DFT results

Q: What does DFT-HSE06 give for a defect pair of a H interstitial defect and the Al vacancy (H$_{\mathrm{i}}$–V$_{\mathrm{Al}}$) in alpha-Al$_{2}$O$_{3}$ (R$\bar{3}$c, No. 167) (remark: the host may rearrange around v_Al–H_i(+2); v_Al(+3) can rearrange into a lower defect; the host may rearrange around v_Al(+3); v_Al can rearrange into a lower defect)?
A: The binding energy (positive if they attract) (Fermi level at the valence band's top) is 0.73 eV.

Task: estimate the r²SCAN with HSE06 band edges result for the vanadium self-interstitial in brannerite-type MgV$_{2}$O$_{6}$ (C2/m, No. 12).
Answer: unpaired electrons (charge +5) 0.00, unpaired electrons (charge +4) 1, unpaired electrons (charge +3) 0.00, unpaired electrons (charge +2) 3, unpaired electrons (charge +1) 0.00 and unpaired electrons (charge 0) 1